First-principles data

isolated Zr adatom on the bare ZrN(100) surface; transition-state theory on RPBE with r2SCAN+rVV10's prefactor (remark: the same calculation in r2SCAN+rVV10 missed its lab check on barriers; the program warned about an electronic state); hopping rate per path in the easiest direction at 25 °C 0.0049 s⁻¹; hopping rate per path in the easiest direction at 100 °C 4.2 s⁻¹; hopping rate per path in the easiest direction at 250 °C 9400 s⁻¹; hopping rate per path in the easiest direction at 400 °C 670000 s⁻¹
isolated Co adatom on 2 ML of pseudomorphic Zn on Cu(111); transition-state theory on PBEsol with r2SCAN+rVV10's prefactor (remark: not checked against measurements; the added element's arrangement is assumed; only a scale, as the barrier is under 3 kT); hopping rate per path in the easiest direction at 400 °C 1.2e+11 s⁻¹
carbon adatom on gold (100); transition-state theory on r2SCAN+rVV10 (remark: this method missed its lab check on barriers); hopping rate per path in the easiest direction at 25 °C 190 s⁻¹; hopping rate per path in the easiest direction at 100 °C 24000 s⁻¹; hopping rate per path in the easiest direction at 250 °C 5.7e+06 s⁻¹; hopping rate per path in the easiest direction at 400 °C 1.2e+08 s⁻¹
lone Bi adatom on an octahedrally coordinated (1T) PtSe2 monolayer; transition-state theory on r2SCAN+rVV10 (remark: this method missed its lab check on barriers); hopping rate per path in the easiest direction at 25 °C 1.7e+09 s⁻¹; hopping rate per path in the easiest direction at 100 °C 7.6e+09 s⁻¹; hopping rate per path in the easiest direction at 250 °C 4.2e+10 s⁻¹; hopping rate per path in the easiest direction at 400 °C 1.1e+11 s⁻¹
lone Ag adatom on pristine Si(100) (asymmetric dimers, p(2×2) periodicity); transition-state theory on rev-vdW-DF2 with r2SCAN+rVV10's prefactor (remark: the same calculation in r2SCAN+rVV10 missed its lab check on barriers); hopping rate per path in the easiest direction at 25 °C 840000 s⁻¹; hopping rate per path in the easiest direction at 100 °C 2e+07 s⁻¹; hopping rate per path in the easiest direction at 250 °C 7.1e+08 s⁻¹; hopping rate per path in the easiest direction at 400 °C 5.2e+09 s⁻¹
niobium adatom on tantalum (100); transition-state theory on PBEsol with r2SCAN+rVV10's prefactor (remark: the same calculation in r2SCAN+rVV10 missed its lab check on barriers); hopping rate per path in the easiest direction at 25 °C 0.017 s⁻¹; hopping rate per path in the easiest direction at 100 °C 12 s⁻¹; hopping rate per path in the easiest direction at 250 °C 22000 s⁻¹; hopping rate per path in the easiest direction at 400 °C 1.4e+06 s⁻¹
isolated Hf adatom on the bare NiAl(110) surface; transition-state theory on r2SCAN+rVV10 (remark: this method missed its lab check on barriers); hopping rate per path in the easiest direction at 25 °C 110 s⁻¹; hopping rate per path in the easiest direction at 100 °C 14000 s⁻¹; hopping rate per path in the easiest direction at 250 °C 3.8e+06 s⁻¹; hopping rate per path in the easiest direction at 400 °C 8.5e+07 s⁻¹
a single B adatom on monolayer 1T-SnS2; transition-state theory on PBEsol with r2SCAN+rVV10's prefactor (remark: the same calculation in r2SCAN+rVV10 missed its lab check on barriers); hopping rate per path in the easiest direction at 25 °C 2.2e-20 s⁻¹; hopping rate per path in the easiest direction at 100 °C 9.2e-14 s⁻¹; hopping rate per path in the easiest direction at 250 °C 3.3e-06 s⁻¹; hopping rate per path in the easiest direction at 400 °C 0.051 s⁻¹
a single Ge adatom on monolayer MoSe2; transition-state theory on rev-vdW-DF2 with r2SCAN+rVV10's prefactor (remark: the same calculation in r2SCAN+rVV10 missed its lab check on barriers; the program warned about an electronic state; assumes that the spin changes freely along the path; functionals disagree on its spin); hopping rate per path in the easiest direction at 25 °C 9.7e+08 s⁻¹; hopping rate per path in the easiest direction at 100 °C 3.4e+09 s⁻¹; hopping rate per path in the easiest direction at 250 °C 1.4e+10 s⁻¹
a single W adatom on one layer of pseudomorphic Rh on Ir(111); transition-state theory on PBEsol with r2SCAN+rVV10's prefactor (remark: not checked against measurements; the added element's arrangement is assumed); hopping rate per path in the easiest direction at 25 °C 1400 s⁻¹; hopping rate per path in the easiest direction at 100 °C 100000 s⁻¹; hopping rate per path in the easiest direction at 250 °C 1.4e+07 s⁻¹; hopping rate per path in the easiest direction at 400 °C 2.1e+08 s⁻¹
lone Sb adatom on an octahedrally coordinated (1T) PtS2 monolayer; transition-state theory on PBEsol (remark: the same calculation in r2SCAN+rVV10 missed its lab check on barriers; functionals disagree on its spin; the prefactor is assumed, and may be tenfold off; only a scale, as the barrier is under 3 kT); hopping rate per path in the easiest direction at 100 °C 4.9e+11 s⁻¹; hopping rate per path in the easiest direction at 250 °C 1.5e+12 s⁻¹; hopping rate per path in the easiest direction at 400 °C 3e+12 s⁻¹
individual palladium atom adsorbed on TiN(111) with a full oxygen adlayer continuing the nitrogen sublattice; transition-state theory on r2SCAN+rVV10 (remark: this method missed its lab check on barriers; an idealized termination); hopping rate per path in the easiest direction at 25 °C 6.8e+09 s⁻¹; hopping rate per path in the easiest direction at 100 °C 1.8e+10 s⁻¹
adsorbed Ga monomer on clean TaN(100) (cubic, distorted); transition-state theory on RPBE with rev-vdW-DF2's prefactor (remark: the same calculation in r2SCAN+rVV10 missed its lab check on barriers; a soft, vacancy-free slab, unlike the real crystal); hopping rate per path in the easiest direction at 25 °C 2.2e+06 s⁻¹; hopping rate per path in the easiest direction at 100 °C 3.3e+07 s⁻¹; hopping rate per path in the easiest direction at 250 °C 7.2e+08 s⁻¹; hopping rate per path in the easiest direction at 400 °C 4e+09 s⁻¹
indium adatom on aluminum (110); transition-state theory on RPBE with r2SCAN+rVV10's prefactor (remark: the same calculation in r2SCAN+rVV10 missed its lab check on barriers); hopping rate per path in the easiest direction at 25 °C 3.2e+06 s⁻¹; hopping rate per path in the easiest direction at 100 °C 4.5e+07 s⁻¹; hopping rate per path in the easiest direction at 250 °C 9.5e+08 s⁻¹; hopping rate per path in the easiest direction at 400 °C 5.1e+09 s⁻¹
a single Ge adatom on bare GaAs(110); transition-state theory on r2SCAN+rVV10 (remark: this method missed its lab check on barriers); hopping rate per path in the easiest direction at 25 °C 11000 s⁻¹; hopping rate per path in the easiest direction at 100 °C 500000 s⁻¹; hopping rate per path in the easiest direction at 250 °C 3.9e+07 s⁻¹; hopping rate per path in the easiest direction at 400 °C 4.3e+08 s⁻¹
gallium adatom on nickel (100); transition-state theory on RPBE (remark: the same calculation in r2SCAN+rVV10 missed its lab check on barriers); hopping rate per path in the easiest direction at 25 °C 430000 s⁻¹; hopping rate per path in the easiest direction at 100 °C 1.1e+07 s⁻¹; hopping rate per path in the easiest direction at 250 °C 4.5e+08 s⁻¹; hopping rate per path in the easiest direction at 400 °C 3.5e+09 s⁻¹
a single Co adatom on Ag(111) under 3% of biaxial compression; transition-state theory on r2SCAN+rVV10 (remark: not checked against measurements; only a scale, as the barrier is under 3 kT); hopping rate per path in the easiest direction at 25 °C 4.3e+11 s⁻¹; hopping rate per path in the easiest direction at 100 °C 5.9e+11 s⁻¹; hopping rate per path in the easiest direction at 250 °C 8.3e+11 s⁻¹; hopping rate per path in the easiest direction at 400 °C 1e+12 s⁻¹
isolated In adatom on the bare AlN(10-10) surface; transition-state theory on PBEsol with r2SCAN+rVV10's prefactor (remark: the same calculation in r2SCAN+rVV10 missed its lab check on barriers); hopping rate per path in the easiest direction at 25 °C 6.9e+10 s⁻¹
fluorine adatom on hafnium (0001); transition-state theory on RPBE with PBEsol's prefactor (remark: the same calculation in r2SCAN+rVV10 missed its lab check on barriers; the program warned about an electronic state; the slab's magnetism may be an artefact); hopping rate per path in the easiest direction at 25 °C 6e+06 s⁻¹; hopping rate per path in the easiest direction at 100 °C 9.1e+07 s⁻¹; hopping rate per path in the easiest direction at 250 °C 2.1e+09 s⁻¹; hopping rate per path in the easiest direction at 400 °C 1.2e+10 s⁻¹
a single Pd adatom on bare RuAl(110); transition-state theory on r2SCAN+rVV10 with rev-vdW-DF2's prefactor (remark: this method missed its lab check on barriers; the program warned about an electronic state; the slab's magnetism may be an artefact); hopping rate per path in the easiest direction at 25 °C 7100 s⁻¹; hopping rate per path in the easiest direction at 100 °C 360000 s⁻¹; hopping rate per path in the easiest direction at 250 °C 3.2e+07 s⁻¹; hopping rate per path in the easiest direction at 400 °C 3.9e+08 s⁻¹
a single Ga adatom on bare InAs(110); transition-state theory on rev-vdW-DF2 with r2SCAN+rVV10's prefactor (remark: the same calculation in r2SCAN+rVV10 missed its lab check on barriers); hopping rate per path in the easiest direction at 25 °C 6.1e+08 s⁻¹; hopping rate per path in the easiest direction at 100 °C 3e+09 s⁻¹; hopping rate per path in the easiest direction at 250 °C 1.9e+10 s⁻¹; hopping rate per path in the easiest direction at 400 °C 5.1e+10 s⁻¹
Co monomer on Ru(0001) with a quarter of the first-layer atoms replaced by Zr; transition-state theory on r2SCAN+rVV10 (remark: not checked against measurements; the added element's arrangement is assumed); hopping rate per path in the easiest direction at 25 °C 0.00025 s⁻¹; hopping rate per path in the easiest direction at 100 °C 0.49 s⁻¹; hopping rate per path in the easiest direction at 250 °C 2700 s⁻¹; hopping rate per path in the easiest direction at 400 °C 320000 s⁻¹
titanium adatom on niobium (100); transition-state theory on r2SCAN+rVV10 (remark: this method missed its lab check on barriers; the program warned about an electronic state; functionals disagree on its spin); hopping rate per path in the easiest direction at 25 °C 4700 s⁻¹; hopping rate per path in the easiest direction at 100 °C 300000 s⁻¹; hopping rate per path in the easiest direction at 250 °C 3.5e+07 s⁻¹; hopping rate per path in the easiest direction at 400 °C 4.8e+08 s⁻¹
isolated Ti adatom on monolayer MoS2 under 3% biaxial tensile strain; transition-state theory on rev-vdW-DF2 with r2SCAN+rVV10's prefactor (remark: the same calculation in r2SCAN+rVV10 missed its lab check on barriers; assumes that the spin changes freely along the path; functionals disagree on its spin); hopping rate per path in the easiest direction at 25 °C 0.15 s⁻¹; hopping rate per path in the easiest direction at 100 °C 77 s⁻¹; hopping rate per path in the easiest direction at 250 °C 95000 s⁻¹; hopping rate per path in the easiest direction at 400 °C 4.9e+06 s⁻¹
single Au adatom on bare CoSi2(111), ending in a Si-Co-Si trilayer; transition-state theory on rev-vdW-DF2 with r2SCAN+rVV10's prefactor (remark: the same calculation in r2SCAN+rVV10 missed its lab check on barriers); hopping rate per path in the easiest direction at 25 °C 700000 s⁻¹; hopping rate per path in the easiest direction at 100 °C 1.9e+07 s⁻¹; hopping rate per path in the easiest direction at 250 °C 8.6e+08 s⁻¹; hopping rate per path in the easiest direction at 400 °C 7.1e+09 s⁻¹
single Re atom adsorbed on the pristine β-Mo2N(001) surface; transition-state theory on r2SCAN+rVV10 with rev-vdW-DF2's prefactor (remark: this method missed its lab check on barriers; the adatom is metastable, as it's lower once it enters or rearranges the surface; functionals disagree on its spin; the slab's magnetism may be an artefact); hopping rate per path in the easiest direction at 25 °C 5.4e-07 s⁻¹; hopping rate per path in the easiest direction at 100 °C 0.0025 s⁻¹; hopping rate per path in the easiest direction at 250 °C 39 s⁻¹; hopping rate per path in the easiest direction at 400 °C 8200 s⁻¹
single Cu adatom on Pt(111) with both in-plane lattice constants reduced by 3%; transition-state theory on PBEsol with r2SCAN+rVV10's prefactor (remark: not checked against measurements); hopping rate per path in the easiest direction at 25 °C 4.7e+09 s⁻¹; hopping rate per path in the easiest direction at 100 °C 1.6e+10 s⁻¹; hopping rate per path in the easiest direction at 250 °C 6.9e+10 s⁻¹
lone rhodium adatom on a hexagonal BN monolayer; transition-state theory on rev-vdW-DF2 with r2SCAN+rVV10's prefactor (remark: the same calculation in r2SCAN+rVV10 missed its lab check on barriers; only a scale, as the barrier is under 3 kT); hopping rate per path in the easiest direction at 25 °C 1.7e+11 s⁻¹; hopping rate per path in the easiest direction at 100 °C 2.6e+11 s⁻¹; hopping rate per path in the easiest direction at 250 °C 4e+11 s⁻¹; hopping rate per path in the easiest direction at 400 °C 5e+11 s⁻¹
single Ga atom adsorbed on 4H-SiC(0001) whose top-layer Si atoms each carry one H; transition-state theory on PBEsol with r2SCAN+rVV10's prefactor (remark: the same calculation in r2SCAN+rVV10 missed its lab check on barriers; only a scale, as the barrier is under 3 kT); hopping rate per path in the easiest direction at 25 °C 1.2e+11 s⁻¹; hopping rate per path in the easiest direction at 100 °C 1.9e+11 s⁻¹; hopping rate per path in the easiest direction at 250 °C 3.2e+11 s⁻¹; hopping rate per path in the easiest direction at 400 °C 4.2e+11 s⁻¹
W monomer on Mo(110) with a quarter of the first-layer atoms replaced by Ti; transition-state theory on r2SCAN+rVV10 (remark: not checked against measurements; the added element's arrangement is assumed); hopping rate per path in the easiest direction at 25 °C 3.2e-11 s⁻¹; hopping rate per path in the easiest direction at 100 °C 1.2e-06 s⁻¹; hopping rate per path in the easiest direction at 250 °C 0.20 s⁻¹; hopping rate per path in the easiest direction at 400 °C 160 s⁻¹
sulfur adatom on rhodium (110); transition-state theory on PBEsol (remark: the same calculation in r2SCAN+rVV10 missed its lab check on barriers); hopping rate per path in the easiest direction at 25 °C 57000 s⁻¹; hopping rate per path in the easiest direction at 100 °C 1.8e+06 s⁻¹; hopping rate per path in the easiest direction at 250 °C 9.4e+07 s⁻¹; hopping rate per path in the easiest direction at 400 °C 8.3e+08 s⁻¹
a single Cl adatom on bare InP(110); transition-state theory on PBEsol with r2SCAN+rVV10's prefactor (remark: the same calculation in r2SCAN+rVV10 missed its lab check on barriers); hopping rate per path in the easiest direction at 25 °C 3.2e+07 s⁻¹; hopping rate per path in the easiest direction at 100 °C 2.8e+08 s⁻¹; hopping rate per path in the easiest direction at 250 °C 3.5e+09 s⁻¹; hopping rate per path in the easiest direction at 400 °C 1.4e+10 s⁻¹